r²SCAN+rVV10 run on a shorted capacitor of wurtzite Al0.67Sc0.33N (0001) between Pt(111) electrodes, 8 cation planes thick, ordered alloy with zigzag chains of the rarer cation, fcc Pt strained to fit the film, abrupt single-domain model, with 1/3 N added for each outermost cation at its top interface, polarized away from the top interface, at the interface that the polarization points away from (remark: not checked against measurements) finished: areal density of N(film)–Pt(electrode) contacts = 14.5 per nm², d_min(N_film–Pt_electrode) = 2.00 angstrom, average N(film)–Pt(electrode) contact distance = 2.04 angstrom, areal density of Sc(film)–Pt(electrode) contacts = 7.2 per nm², d_min(Sc_film–Pt_electrode) = 2.96 angstrom, average Sc(film)–Pt(electrode) contact distance = 3.11 angstrom